Simulation summary

Calculations on the O interstitial in platinum zinc antimonide (Pt9Zn2Sb) [#123] with DFT-r2SCAN yield a binding energy Eb of one inserted O atom of -1.01 eV, an excess volume of the cell with one added O atom over the pristine cell of 13.5 Å³ and a change in total magnetization of the cell upon insertion of one O atom of 0.00 Bohr magnetons.
With DFT-r2SCAN, we obtain for the O interstitial in B11 AgZr a binding energy Eb of one inserted O atom of 5.45 eV, an excess volume of the cell with one added O atom over the pristine cell of 8.0 Å³ and a change in total magnetization of the cell upon insertion of one O atom of 0.00 Bohr magnetons.
Calculations on interstitial O in Ti5Si [R32] with DFT-r2SCAN yield a binding energy Eb of one inserted O atom of 4.82 eV, an excess volume of the cell with one added O atom over the pristine cell of 11.1 Å³ and a change in total magnetization of the cell upon insertion of one O atom of 0.00 Bohr magnetons.
Calculations on interstitial O in Mg3Si2 [P4/mbm] with DFT-r2SCAN (remark: sensitive to the k-mesh) yield a binding energy Eb of one inserted O atom of 4.42 eV.
With DFT-r2SCAN, we obtain for the O interstitial in scandium molybdenum nitride (Sc3MoN4) [#13] a binding energy Eb of one inserted O atom of -1.11 eV, an excess volume of the cell with one added O atom over the pristine cell of 11.5 Å³ and a change in total magnetization of the cell upon insertion of one O atom of 0.00 Bohr magnetons.
Calculations on the O interstitial in La-Pb-Sn compound La3PbSn6 [#65] with DFT-r2SCAN yield a binding energy Eb of one inserted O atom of 3.23 eV, an excess volume of the cell with one added O atom over the pristine cell of 8.7 Å³ and a change in total magnetization of the cell upon insertion of one O atom of 0.00 Bohr magnetons.
With DFT-r2SCAN, we obtain for interstitial O in Hf3C2N [P-3m1] a binding energy Eb of one inserted O atom of 0.52 eV, an excess volume of the cell with one added O atom over the pristine cell of 11.7 Å³ and a change in total magnetization of the cell upon insertion of one O atom of 0.00 Bohr magnetons.
With DFT-r2SCAN, we obtain for interstitial O in Co8Ni3 [C2/m] a binding energy Eb of one inserted O atom of 0.26 eV, an excess volume of the cell with one added O atom over the pristine cell of 9.9 Å³ and a change in total magnetization of the cell upon insertion of one O atom of 1.02 Bohr magnetons.
With DFT-r2SCAN, we obtain for the O interstitial in zirconium titanium nitride (ZrTiN) [#59] a binding energy Eb of one inserted O atom of 5.34 eV, an excess volume of the cell with one added O atom over the pristine cell of -2.1 Å³ and a change in total magnetization of the cell upon insertion of one O atom of 0.00 Bohr magnetons.
Calculations on the O interstitial in zirconium nitride (Zr8N7) [#12] with DFT-r2SCAN yield a binding energy Eb of one inserted O atom of 4.93 eV, an excess volume of the cell with one added O atom over the pristine cell of -0.1 Å³ and a change in total magnetization of the cell upon insertion of one O atom of 0.00 Bohr magnetons.
Calculations on the O interstitial in tantalum gallium nitride (Ta3Ga2N) [#213] with DFT-PBEsol yield a binding energy Eb of one inserted O atom of 1.42 eV, an excess volume of the cell with one added O atom over the pristine cell of 9.6 Å³ and a change in total magnetization of the cell upon insertion of one O atom of 0.00 Bohr magnetons.
Calculations on an O interstitial in barium niobium oxide (Ba4Nb14O23) [#65] with DFT-r2SCAN yield a binding energy Eb of one inserted O atom of 1.98 eV, an excess volume of the cell with one added O atom over the pristine cell of 5.7 Å³ and a change in total magnetization of the cell upon insertion of one O atom of 0.00 Bohr magnetons.
With DFT-r2SCAN, we obtain for an O interstitial in andalusite-type Al2GeO5 a binding energy Eb of one inserted O atom of -1.92 eV, an excess volume of the cell with one added O atom over the pristine cell of 5.3 Å³ and a change in total magnetization of the cell upon insertion of one O atom of 0.00 Bohr magnetons.
With DFT-r2SCAN, we obtain for the O interstitial in Hf-Mo-Pd compound Hf2MoPd [#225] a binding energy Eb of one inserted O atom of 2.75 eV, an excess volume of the cell with one added O atom over the pristine cell of 8.1 Å³ and a change in total magnetization of the cell upon insertion of one O atom of 0.00 Bohr magnetons.
With DFT-r2SCAN, we obtain for the O interstitial in Co-Al compound Co14Al [#136] (remark: with a doubt in its output) a binding energy Eb of one inserted O atom of 0.50 eV.
With DFT-r2SCAN, we obtain for interstitial O in NbSiO4 [I41/amd] (remark: may include the filling of a band, with the framework broken) a binding energy Eb of one inserted O atom of 1.29 eV.
Calculations on the O interstitial in aluminum silicide (Al4Si) [#87] with DFT-r2SCAN yield a binding energy Eb of one inserted O atom of 3.74 eV, an excess volume of the cell with one added O atom over the pristine cell of 10.8 Å³ and a change in total magnetization of the cell upon insertion of one O atom of 0.00 Bohr magnetons.
With DFT-r2SCAN, we obtain for interstitial O in θ-TaN [P-6m2] a binding energy Eb of one inserted O atom of 0.00 eV, an excess volume of the cell with one added O atom over the pristine cell of 10.3 Å³ and a change in total magnetization of the cell upon insertion of one O atom of 0.00 Bohr magnetons.
Calculations on the O interstitial in palladium silicide (Pd9Si2) [#62] with DFT-PBEsol yield a binding energy Eb of one inserted O atom of -0.22 eV, an excess volume of the cell with one added O atom over the pristine cell of 10.2 Å³ and a change in total magnetization of the cell upon insertion of one O atom of 0.00 Bohr magnetons.
With DFT-r2SCAN, we obtain for the O interstitial in rubidium iron phosphide (RbFe2P2) [#139] a binding energy Eb of one inserted O atom of 2.80 eV, an excess volume of the cell with one added O atom over the pristine cell of 5.4 Å³ and a change in total magnetization of the cell upon insertion of one O atom of 0.00 Bohr magnetons.
Calculations on the O interstitial in GaGe2Sb [#122] with r2SCAN+rVV10 (remark: with the framework broken) yield a binding energy Eb of one inserted O atom of 1.71 eV.
With DFT-r2SCAN, we obtain for the O interstitial in Ti-Pt compound Ti3Pt7 [#12] a binding energy Eb of one inserted O atom of 1.51 eV, an excess volume of the cell with one added O atom over the pristine cell of 9.4 Å³ and a change in total magnetization of the cell upon insertion of one O atom of 0.00 Bohr magnetons.
With DFT-r2SCAN, we obtain for interstitial O in Hf3Zr2N4 [C2/m] a binding energy Eb of one inserted O atom of 5.09 eV, an excess volume of the cell with one added O atom over the pristine cell of -0.2 Å³ and a change in total magnetization of the cell upon insertion of one O atom of 0.00 Bohr magnetons.
With DFT-r2SCAN, we obtain for the O interstitial in Ti-Pt-Ga compound TiPt6Ga [#123] a binding energy Eb of one inserted O atom of -1.00 eV, an excess volume of the cell with one added O atom over the pristine cell of 13.0 Å³ and a change in total magnetization of the cell upon insertion of one O atom of 0.00 Bohr magnetons.
Calculations on interstitial O in W5N6 [P63/mcm] with DFT-r2SCAN yield a binding energy Eb of one inserted O atom of -1.48 eV, an excess volume of the cell with one added O atom over the pristine cell of 9.4 Å³ and a change in total magnetization of the cell upon insertion of one O atom of 0.00 Bohr magnetons.
Calculations on an O interstitial in calcium iron rhenium oxide (Ca3Fe2Re2O12) [#1] with r2SCAN+U yield a binding energy Eb of one inserted O atom of -0.49 eV, an excess volume of the cell with one added O atom over the pristine cell of 4.2 Å³, a change in total magnetization of the cell upon insertion of one O atom of 0.00 Bohr magnetons and a magnitude of the relaxation volume of a single O interstitial of 4.24 Å³.
With DFT-PBEsol, we obtain for the O interstitial in tantalum ruthenium boride (Ta3Ru5B2) [#127] a binding energy Eb of one inserted O atom of 0.60 eV, an excess volume of the cell with one added O atom over the pristine cell of 7.7 Å³ and a change in total magnetization of the cell upon insertion of one O atom of 0.00 Bohr magnetons.
Calculations on interstitial O in TiPtSi [Pnma] with BEEF-vdW yield a binding energy Eb of one inserted O atom of 1.81 eV, an excess volume of the cell with one added O atom over the pristine cell of 8.5 Å³ and a change in total magnetization of the cell upon insertion of one O atom of 0.00 Bohr magnetons.
Calculations on the O interstitial in Ni8GeSi7 [#2] with DFT-r2SCAN yield a binding energy Eb of one inserted O atom of 0.25 eV, an excess volume of the cell with one added O atom over the pristine cell of 12.7 Å³ and a change in total magnetization of the cell upon insertion of one O atom of 0.00 Bohr magnetons.